First-principles data

clean Al(111), ordered monolayer of the alkyne C8H6 (R-C≡CH → RCC* + ½ H2, R = phenyl); optB88-vdW on rev-vdW-DF2 geometries (remark: not checked against measurements; a thicker slab binds a little more weakly; a small difference, which magnifies errors); reaction energy per additional molecule as coverage goes from 3.63 to 4.15 nm⁻² (negative if favourable) -2.2 eV; reaction energy per additional molecule as coverage goes from 4.15 to 4.84 nm⁻² (negative if favourable) -0.7 eV
Si₀.₅Ge₀.₅(100) 2×1 with a single F bonded to each dimer atom, etch step F(g) → F (on the site's own Si), with the surface's Si-Si parted (the first reaction of F• near the Si-Ge dimer bond of (*GeF)(*Si)2SiF), at a site where one Si atom starts bonded to F at 1.59, Si at 2.35, Si at 2.36, Ge at 2.47 Å, 1.22 nm² cell; RPBE//r2SCAN+rVV10 (remark: r2SCAN+rVV10 missed its lab check on barriers; a barrierless path may exist; a lower path may exist; another bond may react more easily; its electronic state is in doubt; one random arrangement of the alloy; semilocal DFT tends to lower or remove radicals' barriers; the etchant has already bound at the start; the saddle covers only part of the step; the saddle may be that of another motion); barrier for the reverse step, starting from an intermediate 0.68 eV
defect complex of an oxygen vacancy and an added fluorine atom near the a-SiO₂/a-InGaZnO₄ heterointerface (model 2), 3.4 Å into the amorphous InGaZnO4 from interface 2; DFT (r2SCAN) (remark: one site in one model; includes a wider rearrangement of the stack; a lower structure may be missing; not checked against measurements); binding energy of F relative to interstitial F at 7.0 Å into the amorphous InGaZnO₄, positive for bound, E_F at the a-InGaZnO₄ VBM 2.49 eV
elementary step N₂H₄(ad) → NH₂NH(ad) + H(ad) on acac-modified Ru(101̄5) (ligand density 1.8 nm⁻²), 1.69 nm² cell, acac: acetylacetonate; harmonic transition-state theory on optB88-vdW//rev-vdW-DF2 (remark: the same calculation in rev-vdW-DF2 missed its lab check on clean surfaces' barriers; any barrier to entering the layer is left out); decadic logarithm of the reactive sticking coefficient at 300 °C in the absence of blocking by the layer 0.0
amorphous In-Ga-O with In:Ga = 1:1, Ga atom (neighbours O at 1.85, 1.91 and 1.93 Å; H at 1.57 Å; nearest metal Ga at 3.00 Å; 1.57 Å from the defect) at an O vacancy holding one H (charge +1; as H on metal; the missing O was bonded to 1 In and 2 Ga; nearest metals Ga at 1.9 Å, In at 2.3 Å, Ga at 2.8 Å, In at 3.5 Å and In at 3.6 Å); DFT (r2SCAN) (remark: such values missed their lab check; a learned potential made the glass); nuclear quadrupole coupling constant C_Q of ⁷¹Ga -27.6 MHz; EFG asymmetry parameter η 0.24
polar orthorhombic HfO₂ (space group 29) with cation-site Gd at 6.25% and compensating O vacancies on 1.56% of the O sublattice, clamped to the polar phase's (001) plane at 0% biaxial strain, in its own lowest orientation, one quasi-random Hf30Gd2O63 cell; HSE06 on r2SCAN+rVV10 geometries (remark: not checked against measurements; 4f levels left out); highest occupied energy level vs. that of the ferroelectric Pca2_1 film, aligned on the anions 0.00 eV; conduction band minimum relative to that of the polar Pca21 film (aligned at the anions) 0.00 eV
α-phase AlF₃(112̄0), reaction Al* + 3 F* + 2 HNMe2(g) → Al vacancy + AlF(NMe2)2(g) + 2 HF(g) at a top Al atom (originally bonded to 5 F), 1.39 nm² cell; rev-vdW-DF2//r2SCAN+rVV10 (remark: r2SCAN+rVV10 missed its lab check on which materials etch); total reaction energy per atom removed 5.43 eV
Ge-O bond breaking in the cluster Ge(GeH₃)₂(OH)-OGeH₃, modelling the native oxide of germanium, by H₃PO₄ in aqueous solution, 3 further explicit waters, etchant at 1 mol/L, associative path; LC-ωPBE-D3(BJ)/SMD//B3LYP-D4 (remark: this method missed its lab check); Gibbs energy of activation at 25 °C taken as the largest increase from the reactants or any preceding minimum 34.7 kJ/mol; log10 of the Eyring rate constant per bond (s⁻¹) at 25 °C and 1 M etchant 6.7
monoclinic ZrO₂ (space group P2₁/c), magnesium–hafnium defect pair (Mg_Zr–Hf_Zr), charge -1, spin 1/2, about C1 symmetry, nucleus: O with 3 Zr at 2.03 to 2.18 Å, 2.87 Å from the atom with the most spin; hybrid DFT (HSE06) (remark: this charge is never the stable one); a_iso(¹⁷O) -4.94 MHz; anisotropic ¹⁷O hyperfine coupling constant b (A∥ = a + 2b) -5.23 MHz; ¹⁷O NQCC -0.96 MHz; EFG asymmetry parameter η 0.49; spin density integrated over the atom's Voronoi cell 0.029 electrons; l = 0 projected spin population in the atom's PAW sphere 0.001 electrons
Ir(111) with one fcc-bound O atom per four top-layer Ir atoms (2×2 periodicity), C atom (in C4CrO4; bonded to O and Cr, and to 2 Ir of the surface) of reacted Cr(CO)6 (split into C4CrO4 (on Ir), CO2 (with O from the slab, with no bond to the surface) and CO (on Ir)), coverage 0.98 per nm²; r2SCAN ΔSCF on r2SCAN+rVV10 geometries (remark: its lab check passed, but had no case like this; other products may be lower); C 1s core-level binding energy relative to E_F (calibrated against one experimental peak) 285.66 eV
amorphous Ga-Zn-O with Ga:Zn = 1:5, O atom (bonded to 2 Ga and 1 Zn; 3.49 Å from the defect) at an O vacancy holding one H (charge -1; as H on metal; the missing O was bonded to 1 Ga and 3 Zn; nearest metals Zn at 1.6 Å, Zn at 2.2 Å, Zn at 2.2 Å, Ga at 2.3 Å and Zn at 3.3 Å); LAK on r2SCAN geometries (remark: such values missed their lab check; a learned potential made the glass; it may ionize in a larger cell; metals trap two of the electrons, and in HSE06 such forms are almost never as stable as charge +1); oxygen-17 quadrupolar coupling C_Q 4.35 MHz
ZrO₂ in the tetragonal P42/nmc structure with Y replacing 3.12% of the cations and H replacing 1.56% of the anions, stress-free, one quasi-random Zr31YO63H cell; DFT (r2SCAN) (remark: not checked against measurements); short lattice constant of the pseudocubic cell 5.099 Å; intermediate pseudocubic lattice constant 5.099 Å; pseudocubic long-axis length 5.228 Å